1. amorphous In2O3, In atom (with a share of the trapped electrons; neighbours O at 2.21, 2.22, 2.24, 2.29 and 2.49 Å; nearest metal In at 2.99 Å; 1.98 Å from the defect) at an O vacancy with one H 2.5 Å away (charge -1; as H on metal; the missing O was bonded to 3 In; the metals nearest to the vacant site are In at 1.7 Å, In at 2.0 Å, In at 2.5 Å, In at 3.3 Å and In at 4.0 Å): LAK on r2SCAN geometries (remark: such values missed their lab check, which had only other elements; a learned potential made the glass; it may ionize in a larger cell; metals trap two of the electrons, and in HSE06 such forms are almost never as stable as charge +1) C_Q (e²qQ/h) of ¹¹⁵In 202 MHz, electric field gradient asymmetry parameter 0.24
2. amorphous InGaZnO4, In atom (bonded to 5 O; 3.66 Å from the defect) at interstitial H (charge -1; as H on metal; nearest metals Zn at 1.6 Å, In at 1.9 Å, Zn at 2.5 Å, Ga at 3.5 Å and Ga at 3.5 Å): LAK on r2SCAN geometries (remark: such values missed their lab check, which had only other elements; a learned potential made the glass; usually not the lowest form at this charge; the sign means little, as η is near 1) C_Q (e²qQ/h) of ¹¹⁵In 181 MHz
3. indium gallium oxide (amorphous, 3 In per 1 Ga), In atom (bonded to 6 O; 3.91 Å from the defect) at an O vacancy (charge 0; the missing O was bonded to 3 In and 1 Ga; nearest metals In at 1.5 Å, In at 2.4 Å, Ga at 2.5 Å, In at 2.6 Å and In at 2.8 Å): LAK on r2SCAN geometries (remark: such values missed their lab check, which had only other elements; a learned potential made the glass; it may ionize in a larger cell; includes a lasting rearrangement of the glass; the sign means little, as η is near 1) C_Q (e²qQ/h) of ¹¹⁵In 163 MHz
4. indium gallium oxide (amorphous, 2 In per 1 Ga), In atom (bonded to 6 O; 2.22 Å from the defect) at an O vacancy (charge +2; the missing O was bonded to 4 In; nearest metals In at 2.2 Å, In at 2.3 Å, In at 2.3 Å, In at 2.5 Å and In at 3.6 Å): r²SCAN (remark: such values missed their lab check, which had only other elements; a learned potential made the glass) C_Q (e²qQ/h) of ¹¹⁵In 214 MHz, electric field gradient asymmetry parameter 0.67
5. amorphous InGaZnO_x (In/Ga/Zn molar ratio 5/1/3), In atom (bonded to 5 O; 3.75 Å from the defect) at interstitial H (charge -1; as H on metal; nearest metals Zn at 1.7 Å, In at 1.9 Å, Zn at 2.6 Å, In at 3.2 Å and In at 3.3 Å): LAK on r2SCAN geometries (remark: such values missed their lab check, which had only other elements; a learned potential made the glass; usually not the lowest form at this charge; includes a lasting rearrangement of the glass) C_Q (e²qQ/h) of ¹¹⁵In -367 MHz
6. indium zinc oxide (amorphous, 1 In per 2 Zn), In atom (neighbours O at 2.11, 2.15, 2.21 and 2.32 Å; H at 1.80 Å; nearest metal Zn at 3.01 Å; 1.8 Å from the defect) at an O vacancy holding two H (charge 0; as two H on metals; the missing O was bonded to 1 In and 3 Zn; nearest metals Zn at 1.9 Å, Zn at 2.0 Å, In at 2.1 Å, Zn at 2.7 Å and Zn at 2.9 Å): r²SCAN (remark: such values missed their lab check, which had only other elements; a learned potential made the glass) C_Q (e²qQ/h) of ¹¹⁵In -274 MHz, electric field gradient asymmetry parameter 0.41
7. amorphous InGaZnO_x (In/Ga/Zn molar ratio 5/1/6), In atom (bonded to 4 O; to 5 O without the defect; 2.74 Å from the defect) at interstitial H (charge -1; as a hydroxyl; nearest metals Zn at 2.2 Å, Zn at 2.4 Å, In at 2.5 Å, Zn at 2.7 Å and In at 2.7 Å): r²SCAN (remark: such values missed their lab check, which had only other elements; a learned potential made the glass; it may ionize in a larger cell; metals trap two of the electrons, and in HSE06 such forms are almost never as stable as charge +1) C_Q (e²qQ/h) of ¹¹⁵In 184 MHz, electric field gradient asymmetry parameter 0.83
8. amorphous In-Ga-Zn oxide (In:Ga:Zn = 1:4:1), In atom (with a share of the trapped electrons; neighbours O at 2.10, 2.14, 2.25, 2.34 and 2.59 Å; nearest metal Ga at 2.91 Å; 1.86 Å from the defect) at an O vacancy with one H 2.6 Å away (charge -1; as H on metal; the missing O was bonded to 1 In and 2 Ga; the metals nearest to the vacant site are Ga at 1.4 Å, In at 1.9 Å, Ga at 2.1 Å, Zn at 3.1 Å and Ga at 3.4 Å): r²SCAN (remark: such values missed their lab check, which had only other elements; a learned potential made the glass; metals trap two of the electrons, and in HSE06 such forms are almost never as stable as charge +1) C_Q (e²qQ/h) of ¹¹⁵In -182 MHz, electric field gradient asymmetry parameter 0.54
9. amorphous InGaZnO_x (In/Ga/Zn molar ratio 3/1/2), In atom (bonded to 5 O and 1 H; to 6 O without the defect; 2.08 Å from the defect) at an O vacancy holding two H (charge +2; as one H on metal and a hydroxyl; the missing O was bonded to 1 In and 2 Zn; nearest metals Zn at 1.9 Å, Zn at 2.0 Å, In at 2.1 Å, In at 3.3 Å and Ga at 3.4 Å): LAK on r2SCAN geometries (remark: such values missed their lab check, which had only other elements; a learned potential made the glass; the sign means little, as η is near 1) C_Q (e²qQ/h) of ¹¹⁵In 38 MHz
10. amorphous In-Ga-Zn oxide (In:Ga:Zn = 4:1:1), In atom (bonded to 5 O; 3.12 Å from the defect) at interstitial H (charge -1; as H on metal; nearest metals Zn at 1.7 Å, In at 1.9 Å, In at 3.1 Å, Zn at 3.2 Å and In at 3.2 Å): HSE06 on r2SCAN geometries (remark: such values missed their lab check, which had only other elements; a learned potential made the glass; usually not the lowest form at this charge) C_Q (e²qQ/h) of ¹¹⁵In 71 MHz
11. amorphous In-Zn oxide (In:Zn = 1:5), In atom (bonded to 5 O; 3.69 Å from the defect) at an O vacancy holding one H (charge +1; as H on metal; the missing O was bonded to 4 Zn; nearest metals Zn at 1.9 Å, Zn at 2.0 Å, Zn at 2.1 Å, Zn at 2.1 Å and Zn at 3.5 Å): LAK on r2SCAN geometries (remark: such values missed their lab check, which had only other elements; a learned potential made the glass) C_Q (e²qQ/h) of ¹¹⁵In 234 MHz
12. indium gallium oxide (amorphous, 1 In per 5 Ga), In atom (bonded to 6 O at 2.07 to 2.42 Å), defect-free, quenched sample 6: r²SCAN (remark: such values missed their lab check, which had only other elements; a learned potential made the glass) C_Q (e²qQ/h) of ¹¹⁵In 273 MHz, electric field gradient asymmetry parameter 0.85
13. indium zinc oxide (amorphous, 2 In per 1 Zn), In atom (neighbours O at 2.03, 2.07, 2.15, 2.21 and 2.33 Å; nearest metal In at 3.10 Å; 2.47 Å from the defect) at an O vacancy (charge +2; the missing O was bonded to 3 In; nearest metals In at 1.9 Å, In at 2.2 Å, In at 2.5 Å, In at 3.0 Å and In at 3.2 Å): HSE06 on r2SCAN geometries (remark: such values missed their lab check, which had only other elements; a learned potential made the glass) C_Q (e²qQ/h) of ¹¹⁵In -276 MHz, electric field gradient asymmetry parameter 0.33
14. amorphous InGaZnO_x (In/Ga/Zn molar ratio 2/3/1), In atom (bonded to 5 O; 3.34 Å from the defect) at an O vacancy (charge +2; the missing O was bonded to 4 In; nearest metals In at 2.2 Å, In at 2.4 Å, In at 2.6 Å, Ga at 2.7 Å and In at 2.8 Å): HSE06 on r2SCAN geometries (remark: such values missed their lab check, which had only other elements; a learned potential made the glass) C_Q (e²qQ/h) of ¹¹⁵In 213 MHz
15. amorphous InGaZnO_x (In/Ga/Zn molar ratio 10/1/1), In atom (bonded to 6 O at 2.09 to 2.58 Å), defect-free, quenched sample 6: HSE06 on r2SCAN geometries (remark: such values missed their lab check, which had only other elements; a learned potential made the glass) C_Q (e²qQ/h) of ¹¹⁵In 300 MHz
16. indium zinc oxide (amorphous, 1 In per 1 Zn), In atom (bonded to 4 O; 3.82 Å from the defect) at an O vacancy holding one H (charge +1; as H on metal; the missing O was bonded to 3 In and 1 Zn; nearest metals Zn at 1.8 Å, In at 2.2 Å, In at 2.3 Å, In at 2.8 Å and In at 2.9 Å): LAK on r2SCAN geometries (remark: such values missed their lab check, which had only other elements; a learned potential made the glass) C_Q (e²qQ/h) of ¹¹⁵In 270 MHz
17. amorphous InGaZnO_x (In/Ga/Zn molar ratio 3/1/1), In atom (bonded to 5 O; to 6 O without the defect; 2.51 Å from the defect) at an O vacancy with one H 3.4 Å away (charge -1; as H on metal; the missing O was bonded to 2 In, 1 Ga and 1 Zn; the metals nearest to the vacant site are In at 1.9 Å, In at 1.9 Å, In at 2.5 Å, Zn at 2.5 Å and Ga at 3.3 Å): LAK on r2SCAN geometries (remark: such values missed their lab check, which had only other elements; a learned potential made the glass; metals trap two of the electrons, and in HSE06 such forms are almost never as stable as charge +1) C_Q (e²qQ/h) of ¹¹⁵In -232 MHz
18. indium zinc oxide (amorphous, 5 In per 1 Zn), In atom (bonded to 6 O; 3.83 Å from the defect) at interstitial H (charge -1; as H on metal; nearest metals In at 1.8 Å, In at 2.3 Å, In at 2.4 Å, In at 3.6 Å and In at 3.7 Å): LAK on r2SCAN geometries (remark: such values missed their lab check, which had only other elements; a learned potential made the glass; usually not the lowest form at this charge; includes a lasting rearrangement of the glass) C_Q (e²qQ/h) of ¹¹⁵In 121 MHz
19. amorphous InGaZnO_x (In/Ga/Zn molar ratio 3/2/1), In atom (bonded to 6 O; 2.71 Å from the defect) at interstitial H (charge -1; as a hydroxyl; nearest metals Ga at 2.4 Å, In at 2.7 Å, Ga at 2.8 Å, Ga at 3.0 Å and Ga at 3.0 Å): LAK on r2SCAN geometries (remark: such values missed their lab check, which had only other elements; a learned potential made the glass; metals trap two of the electrons, and in HSE06 such forms are almost never as stable as charge +1) C_Q (e²qQ/h) of ¹¹⁵In -232 MHz
20. indium gallium oxide (amorphous, 1 In per 1 Ga), In atom (bonded to 5 O; to 6 O without the defect; 2.53 Å from the defect) at an O vacancy (charge +2; the missing O was bonded to 3 In and 1 Ga; nearest metals In at 2.4 Å, In at 2.5 Å, Ga at 2.7 Å, In at 2.7 Å and Ga at 3.2 Å): LAK on r2SCAN geometries (remark: such values missed their lab check, which had only other elements; a learned potential made the glass; the structure isn't a minimum in HSE06) C_Q (e²qQ/h) of ¹¹⁵In 275 MHz
21. amorphous In-Zn oxide (In:Zn = 1:3), In atom (bonded to 5 O; to 6 O without the defect; 2.65 Å from the defect) at an O vacancy (charge +2; the missing O was bonded to 1 In and 3 Zn; nearest metals Zn at 2.2 Å, Zn at 2.4 Å, Zn at 2.4 Å, In at 2.6 Å and Zn at 3.1 Å): HSE06 on r2SCAN geometries (remark: such values missed their lab check, which had only other elements; a learned potential made the glass) C_Q (e²qQ/h) of ¹¹⁵In 149 MHz
22. amorphous InGaZnO_x (In/Ga/Zn molar ratio 2/1/1), In atom (bonded to 5 O; to 6 O without the defect; 2.35 Å from the defect) at an O vacancy (charge 0; the missing O was bonded to 2 In, 1 Ga and 1 Zn; nearest metals Ga at 2.2 Å, Zn at 2.2 Å, In at 2.3 Å, In at 2.6 Å and In at 3.0 Å): HSE06 on r2SCAN geometries (remark: such values missed their lab check, which had only other elements; a learned potential made the glass; includes a lasting rearrangement of the glass) C_Q (e²qQ/h) of ¹¹⁵In 171 MHz
23. amorphous In-Ga-Zn oxide (In:Ga:Zn = 2:1:3), In atom (bonded to 5 O; 3.79 Å from the defect) at interstitial H (charge -1; as H on metal; nearest metals Zn at 1.7 Å, In at 1.9 Å, Zn at 2.9 Å, Zn at 3.4 Å and Ga at 3.5 Å): LAK on r2SCAN geometries (remark: such values missed their lab check, which had only other elements; a learned potential made the glass; usually not the lowest form at this charge; includes a lasting rearrangement of the glass) C_Q (e²qQ/h) of ¹¹⁵In -304 MHz
24. amorphous InGaZnO_x (In/Ga/Zn molar ratio 1/1/2), In atom (bonded to 5 O; 3.20 Å from the defect) at interstitial H (charge -1; as a hydroxyl; nearest metals Zn at 2.5 Å, Zn at 2.6 Å, Ga at 2.7 Å, In at 2.9 Å and Zn at 3.0 Å): r²SCAN (remark: such values missed their lab check, which had only other elements; a learned potential made the glass; metals trap two of the electrons, and in HSE06 such forms are almost never as stable as charge +1; includes a lasting rearrangement of the glass) C_Q (e²qQ/h) of ¹¹⁵In 203 MHz, electric field gradient asymmetry parameter 0.26